Computed values

Compound; Symmetry; System; Method; Remark; Result
SrCa5Se6; C2/m, monoclinic; (010) slab, 12.6 Å slab; PBEsol; -; surface energy per unit area 0.89 J/m²
Ca2Ir4Ga3Al; P-4m2; neutral Ga vacancy (4-fold site), 30-atom cell; r2SCAN; -; density of electronic states g(E) within roughly 0.4 eV on either side of the Fermi level 0.451 states/eV per atom
Ba5Al5Sn; P-6m2, hexagonal; mercury on the aluminum site (4-fold site), 1/20 substitution; r²SCAN+D3(BJ)-ATM; -; ΔE_sub -0.22 eV
MgYSc2Cu4; R-3m; Fe substituting for Cu (11-fold site), 1 in 16; PBEsol; -; density of electronic states g(E) within roughly 0.4 eV on either side of the Fermi level 0.664 states/eV per atom
TaNb5Co4Cu2; I4/mmm, tetragonal; -; HSE06; -; E_form 0.23 eV atom⁻¹
Ba2InO4; I4/mmm, tetragonal; (001) slab, 13.2 Å slab; r2SCAN; -; electron work function 4.21 eV
RbH4VO2F4; C2/c, monoclinic; neutral vacancy on the fluorine sublattice (site 1 of 2), supercell size: 24 atoms, reference: pure elements; MS-PBEl; doubtful: it includes the strain energy of another functional's geometry; E_f 4.96 eV
Y2GeMoO8; I-4, tetragonal; -; PBEsol; doubtful: the cell is unstable against strain in DFT; "second-order elastic constant C11 256.1 GPa; second-order elastic constant C12 138.3 GPa; second-order elastic constant C13 91.35 GPa; second-order elastic constant C33 227.8 GPa; second-order elastic constant C44 21.92 GPa"
YScPd4Sn2; R-3m, rhombohedral; (11-20) slab, 6.9 Å slab; r²SCAN+SOC; -; electron work function 3.80 eV
CoAg3Ti4; C222, orthorhombic; -; r2SCAN; -; V/N 15.9 Å^3/atom
CoPtF6; R-3; (10-10) surface, 7.2 Å film; r2SCAN; -; electron work function 7.71 eV
Fe2Co2Ni; R3m, rhombohedral; (11-20) slab, 3.7 Å slab; r2SCAN; -; "density of electronic states g(E) within roughly 0.2 eV on either side of the Fermi level 0.738 states/eV per atom; degree of spin polarisation around EF -62.20 %; maximum local spin moment 3.205 μB"
AlB2-type zirconium boride; -; -; r2SCAN; -; density of electronic states g(E) within roughly 0.2 eV on either side of the Fermi level 0.102 states/eV per atom
Rb2NaRhBr6; P-3m1, trigonal; (10-10) slab, 12.7 Å slab; PET-MAD-S 1.6 (machine-learned potential); -; surface energy per unit area 0.11 J/m²
HP2-silicon(IV) sulfide; P21/c, monoclinic; gold on the silicon site (site 3 of 3), 1/12 substitution; HSE06; -; "calculated maximum gap around the Fermi energy 2.647 eV; calculated E_gap (HOMO-LUMO) 0.804 eV; net spin magnetic moment per cell 1 μB; maximum local spin moment 0.243 μB"
W3MoSSe7; Cm; neutral Mo-on-W antisite (next to 6 Se), 24-atom cell, from the pure elements; SCAN; doubtful: it includes the strain energy of another functional's geometry; E_f -0.51 eV
KTlCdSnTe4; I222, orthorhombic; (010) slab, 4.2 Å slab; HISS; -; CBM depth below vacuum 4.22 eV
In3Te4; R-3m, rhombohedral; tin on the indium site (site 1 of 2), 1/12 substitution; HSE06+D3(BJ); doubtful; density of electronic states g(E) within roughly 0.4 eV on either side of the Fermi level 0.182 states/eV per atom
Pt3Cu; P4/mmm; (110) surface, 7.7 Å film; PBEsol; -; electron work function 5.54 eV
Hf2ZrN4; Cmcm, orthorhombic; neutral hafnium-on-zirconium antisite, supercell size: 42 atoms, reference: pure elements; r2SCAN; -; E_f 0.03 eV
Ba2SrCaSe3S; P1; -; PBEsol; -; hole conductivity effective mass (directional harmonic mean) 0.463 m_e
Sc2AlNbO7; Cm; neutral Nb-on-Sc antisite, 33-atom cell, from the pure elements; PBEsol; -; E_f 4.56 eV
W3SeO12; C2, monoclinic; -; MACE-MPA-0 (machine-learned potential); -; V/N 11.7 Å^3/atom
Ga6PSb2As3; P1; -; HSE06; -; "density 5.219 g/cm3; average nearest-neighbour interatomic distance 2.457 Å; lattice parameter a 5.795 Å; unit cell dimension b 7.096 Å; unit cell dimension c 8.198 Å; average distance d_avg from As to the 4 nearest atoms 2.475 Å"